At the HSE level, Cd2Rb2SrTe4 in C2/m shows a calculated smallest direct band-gap energy Eg,dir of 2.18 eV, a calculated band gap with SOC of 1.96 eV and a calculated minimum direct band gap with spin-orbit coupling of 1.96 eV.
According to HSE, CrP2O6 in C2/c has a calculated smallest direct band-gap energy Eg,dir of 4.22 eV.
According to HSE, Cr2O4Sr in Pnma has a calculated smallest direct band-gap energy Eg,dir of 3.91 eV.
At the HSE level, Br8CdRb6 in Fm-3m shows a calculated smallest direct band-gap energy Eg,dir of 4.63 eV, a calculated band gap with SOC of 4.51 eV and a calculated minimum direct band gap with spin-orbit coupling of 4.58 eV.
According to HSE, Br6CdCsRh in P312 has a calculated smallest direct band-gap energy Eg,dir of 3.21 eV and a calculated band gap with SOC of 3.15 eV.
At the HSE level, GeIn2Te in I-42d shows a calculated smallest direct band-gap energy Eg,dir of 0.49 eV, a calculated band gap with SOC of 0.31 eV and a calculated minimum direct band gap with spin-orbit coupling of 0.31 eV.
According to HSE, copper aluminate (CuAl2O4) in Cm has a calculated smallest direct band-gap energy Eg,dir of 0.55 eV.
At the HSE level, K2ZnCr2O8·2H2O in C2/c shows a calculated smallest direct band-gap energy Eg,dir of 4.24 eV and a calculated band gap with SOC of 4.16 eV.
At the HSE level, In2(N2H6)F8·2H2O in P-1 shows a calculated smallest direct band-gap energy Eg,dir of 7.26 eV and a calculated band gap with SOC of 7.20 eV.
At the HSE level, BaErFe4O7 in C2 (remark: 4f levels left out) shows a calculated smallest direct band-gap energy Eg,dir of 2.05 eV.
According to HSE, O16Pb7Sr2 in R-3 has a calculated smallest direct band-gap energy Eg,dir of 0.95 eV, a calculated band gap with SOC of 0.77 eV and a calculated minimum direct band gap with spin-orbit coupling of 0.96 eV.
At the HSE level, Hg3S2Te in Cc shows a calculated smallest direct band-gap energy Eg,dir of 0.12 eV and a calculated band gap with SOC of 0.00 eV.